Simulation summary

When an In atom (neighbours O at 2.14, 2.14, 2.19, 2.31 and 2.38 Å; H at 1.81 Å; nearest metal Zn at 3.17 Å; 1.81 Å from the defect) at interstitial H (charge -1; as H on metal; nearest metals In at 1.8 Å, In at 2.0 Å, In at 3.3 Å, Zn at 3.4 Å and Ga at 3.4 Å) in amorphous InGaZnO4 of low density (5.53 g/cm³) is calculated with HSE06 on r2SCAN geometries (remark: such values missed their lab check, which had only other elements; a learned potential made the glass; usually not the lowest form at this charge), the ¹¹⁵In quadrupolar coupling constant C_Q is -160 MHz and the quadrupole asymmetry parameter η is 0.28.
When an In atom (with a share of the trapped electrons; neighbours O at 2.14, 2.14, 2.16 and 2.45 Å; nearest metal In at 2.88 Å; 3.1 Å from the defect) at interstitial H (charge -1; as a hydroxyl; nearest metals In at 2.4 Å, In at 2.5 Å, In at 2.6 Å, In at 2.8 Å and In at 3.1 Å) in non-crystalline In$_2$O$_3$ is calculated with LAK on r2SCAN geometries (remark: such values missed their lab check, which had only other elements; a learned potential made the glass; the structure isn't a minimum in HSE06; metals trap two of the electrons, and in HSE06 such forms are almost never as stable as charge +1; includes a lasting rearrangement of the glass), the ¹¹⁵In quadrupolar coupling constant C_Q is 226 MHz and the quadrupole asymmetry parameter η is 0.68.
When an In atom (bonded to 5 O; 3.97 Å from the defect) at an O vacancy (charge +2; the missing O was bonded to 2 In, 1 Ga and 1 Zn; nearest metals Zn at 1.9 Å, In at 2.3 Å, In at 2.5 Å, Ga at 2.5 Å and Ga at 3.6 Å) in amorphous In-Ga-Zn-O (In:Ga:Zn = 10:1:1) is calculated with LAK on r2SCAN geometries (remark: such values missed their lab check, which had only other elements; a learned potential made the glass), the ¹¹⁵In quadrupolar coupling constant C_Q is 266 MHz.
We ran LAK on r2SCAN geometries on an In atom (bonded to 5 O; 3.39 Å from the defect) at an O vacancy (charge 0; the missing O was bonded to 2 In and 1 Ga; nearest metals In at 1.7 Å, In at 1.7 Å, Ga at 2.6 Å, Ga at 3.1 Å and Ga at 3.3 Å) in amorphous In-Ga oxide (In:Ga = 2:1) (remark: such values missed their lab check, which had only other elements; a learned potential made the glass; it may ionize in a larger cell) and found that its ¹¹⁵In quadrupolar coupling constant C_Q is 300 MHz.
When an In atom (bonded to 5 O; 3.35 Å from the defect) at an O vacancy holding one H (charge -1; as H on metal; the missing O was bonded to 3 In; nearest metals In at 1.4 Å, In at 2.1 Å, In at 2.3 Å, Zn at 2.9 Å and Zn at 3.3 Å) in amorphous In-Ga-Zn-O (In:Ga:Zn = 4:2:3) is calculated with HSE06 on r2SCAN geometries (remark: such values missed their lab check, which had only other elements; a learned potential made the glass; it may ionize in a larger cell; metals trap two of the electrons, and in HSE06 such forms are almost never as stable as charge +1), the ¹¹⁵In quadrupolar coupling constant C_Q is 134 MHz.
We ran HSE06 on r2SCAN geometries on an In atom (bonded to 5 O; 2.70 Å from the defect) at interstitial H (charge +1; as a hydroxyl; nearest metals Zn at 2.5 Å, In at 2.6 Å, In at 2.7 Å, In at 2.9 Å and In at 3.2 Å) in amorphous In-Ga-Zn-O (In:Ga:Zn = 2:1:1) (remark: such values missed their lab check, which had only other elements; a learned potential made the glass) and found that its ¹¹⁵In quadrupolar coupling constant C_Q is 255 MHz.
When an In atom (bonded to 5 O and 1 H; to 5 O without the defect; 2.13 Å from the defect) at an O vacancy holding two H (charge 0; as two H on metals; the missing O was bonded to 1 In, 1 Ga and 1 Zn; nearest metals Zn at 1.9 Å, Ga at 1.9 Å, In at 2.3 Å, Zn at 3.4 Å and Zn at 3.5 Å) in amorphous In-Ga-Zn-O (In:Ga:Zn = 5:1:6) is calculated with DFT (r2SCAN) (remark: such values missed their lab check, which had only other elements; a learned potential made the glass), the ¹¹⁵In quadrupolar coupling constant C_Q is -172 MHz and the quadrupole asymmetry parameter η is 0.49.
We ran DFT (r2SCAN) on an In atom (bonded to 5 O and 1 H; to 5 O without the defect; 2.09 Å from the defect) at interstitial H (charge -1; as H on metal; nearest metals In at 1.9 Å, In at 2.1 Å, In at 3.6 Å, In at 3.7 Å and In at 3.8 Å) in amorphous In-Zn mixed oxide with a molar In-to-Zn ratio of 2:1 (remark: such values missed their lab check, which had only other elements; a learned potential made the glass; usually not the lowest form at this charge) and found that its ¹¹⁵In quadrupolar coupling constant C_Q is -137 MHz and its quadrupole asymmetry parameter η is 0.36.
We ran LAK on r2SCAN geometries on an In atom (bonded to 6 O at 2.06 to 2.41 Å) in amorphous In-Ga-Zn-O (In:Ga:Zn = 4:1:1) (quenched, defect-free, sample ID 1) (remark: such values missed their lab check, which had only other elements; a learned potential made the glass) and found that its ¹¹⁵In quadrupolar coupling constant C_Q is 315 MHz.